Simulation summary

HSE06 gives Ca(Ga)–H(i) in β-Ga2O3 (charge +1, spin 1/2, on the Ga site with 6 O at a mean 2.00 Å, about C1 symmetry, nucleus: Ca with 6 O at 2.14 to 2.31 Å, part of the defect, 2.31 Å from the atom with the most spin) (remark: the isotropic part lacks core polarization) a ⁴³Ca Fermi-contact hyperfine constant of 2.20 MHz and an anisotropic ⁴³Ca hyperfine constant b (A∥ = a + 2b) of -0.50 MHz. DD-PBE0 on HSE06 geometries predicts that Ca(Al)–Zn(Al) in wurtzite AlN (charge -1, spin 1/2, about Cs symmetry, nucleus: Ca with 5 N at 2.18 to 2.89 Å, part of the defect, 2.19 Å from the atom with the most spin) (remark: the isotropic part lacks core polarization) has a ⁴³Ca Fermi-contact hyperfine constant of -16.5 MHz and an anisotropic ⁴³Ca hyperfine constant b (A∥ = a + 2b) of -7.53 MHz. HSE06 gives Ca(Y)–F(O) in C-type Y2O3 (charge +1, spin 1/2, on the Y site with 6 O at a mean 2.28 Å, about C1 symmetry, nucleus: Ca with 5 O at 2.28 to 2.48 Å and 1 F at 2.43 Å, part of the defect, 2.48 Å from the atom with the most spin) (remark: the isotropic part lacks core polarization) a ⁴³Ca Fermi-contact hyperfine constant of 1.09 MHz and an anisotropic ⁴³Ca hyperfine constant b (A∥ = a + 2b) of -0.52 MHz. DD-PBE0 on HSE06 geometries gives Ca on Al's site next to a vacancy of O in α-Al2O3 (space group R-3c) (charge 0, spin 1/2, about C1 symmetry, nucleus: Ca with 5 O at 2.09 to 2.44 Å, part of the defect, 3.03 Å from the atom with the most spin) (remark: the isotropic part lacks core polarization) a ⁴³Ca Fermi-contact hyperfine constant of -79.1 MHz and an anisotropic ⁴³Ca hyperfine constant b (A∥ = a + 2b) of -7.35 MHz. DD-PBE0 on HSE06 geometries predicts that Ca(Ga)–P(N) in wurtzite GaN (space group P6_3mc) (charge 0, spin 1/2, about C3v symmetry, nucleus: Ca with 4 N at 2.18 to 2.58 Å and 1 P at 2.61 Å, part of the defect, 2.61 Å from the atom with the most spin) (remark: the isotropic part lacks core polarization) has a ⁴³Ca Fermi-contact hyperfine constant of -18.8 MHz and an anisotropic ⁴³Ca hyperfine constant b (A∥ = a + 2b) of -5.62 MHz.